Calculations on Si3P4 (I-42m) with r2SCAN yield a formation energy per atom of -0.1 eV atom⁻¹.
Calculations on SnBa23N8F24 (Cm) with r2SCANh yield a formation energy per atom of -2.9 eV atom⁻¹.
Calculations on HfSiSe (I4/mmm) with r2SCAN+rVV10 yield a formation energy per atom of -1.0 eV atom⁻¹.
With r2SCAN, we obtain for PtBaO2 (Pnma) a formation energy per atom of -1.8 eV atom⁻¹.
Calculations on LaYO2(O2) (P21/m) with r2SCAN yield a formation energy per atom of -3.2 eV atom⁻¹.
With r2SCAN, we obtain for Ti3CN (P3m1) a formation energy per atom of -1.2 eV atom⁻¹.
With r2SCAN+rVV10, we obtain for IrNiGe2 (Pmc21) a formation energy per atom of -0.3 eV atom⁻¹.
With r2SCAN, we obtain for RaTi4O3N3 (I4/mmm) a formation energy per atom of -2.5 eV atom⁻¹.
With r2SCAN+rVV10, we obtain for Zn4MgO5 (I-4) a formation energy per atom of -1.9 eV atom⁻¹.
With r2SCANh, we obtain for AgBi8Sc7B16O48 (P-1) a formation energy per atom of -2.5 eV atom⁻¹.
With r2SCAN, we obtain for ScBiO4 (P4/m) a formation energy per atom of -2.0 eV atom⁻¹.
With PBEsol, we obtain for Tc3CO (P-3m1) a formation energy per atom of -0.5 eV atom⁻¹.
Calculations on MnSe2O7 (P-3) with r2SCAN+U+rVV10 yield a formation energy per atom of -1.0 eV atom⁻¹.
With r2SCAN, we obtain for SrAl2ThO6 (Cmcm) a formation energy per atom of -3.6 eV atom⁻¹.
Calculations on AlCuBPN4 (I-4) with r2SCAN yield a formation energy per atom of -0.8 eV atom⁻¹.
Calculations on Ta16Ca7TeO48 (I4/mmm) with r2SCANh yield a formation energy per atom of -3.1 eV atom⁻¹.
With r2SCAN, we obtain for ReTl2O5 (P3) a formation energy per atom of -1.4 eV atom⁻¹.
Calculations on RuBi3Ag20F32 (I-4) with HSEsol yield a formation energy per atom of -1.4 eV atom⁻¹.
With r2SCAN+D4, we obtain for CuSb2Te (R-3m) a formation energy per atom of 0.0 eV atom⁻¹.
With HSEsol, we obtain for SnCd7BeSi7As12P4 (P1) a formation energy per atom of -0.2 eV atom⁻¹.
Calculations on Ac2BaO4 (Pnma) with r2SCAN yield a formation energy per atom of -3.4 eV atom⁻¹.
Calculations on Co2ScB2 (I4/mmm) with r2SCAN yield a formation energy per atom of -0.6 eV atom⁻¹.
With r2SCAN, we obtain for Pd16Ti6Si7 (Fm-3m) a formation energy per atom of -0.7 eV atom⁻¹.
Calculations on SnNa2Cs2Si11As10P2 (Pm) with r2SCAN yield a formation energy per atom of -0.3 eV atom⁻¹.
With r2SCAN+rVV10, we obtain for BiNaO3 (C2/m) (spin polarisation off) a formation energy per atom of -1.3 eV atom⁻¹.
Calculations on Nb5Ge3 (P4mm) with r2SCAN yield a formation energy per atom of -0.3 eV atom⁻¹.
Calculations on GdLiGeSiN4 (I-4) with HSE06 yield a formation energy per atom of -1.0 eV atom⁻¹.
Calculations on ZnV2Si21O48 (C2) with r2SCAN+rVV10 yield a formation energy per atom of -2.9 eV atom⁻¹.
With r2SCAN, we obtain for LiSr4P3O12 (I-42d) a formation energy per atom of -3.0 eV atom⁻¹.
With r2SCAN, we obtain for Al3BN4 (Pmn21) a formation energy per atom of -1.4 eV atom⁻¹.
Calculations on WSr3O6 (R-3) with r2SCAN yield a formation energy per atom of -3.0 eV atom⁻¹.
With r2SCAN+rVV10, we obtain for TbScBr3 (Pbam) a formation energy per atom of -1.7 eV atom⁻¹.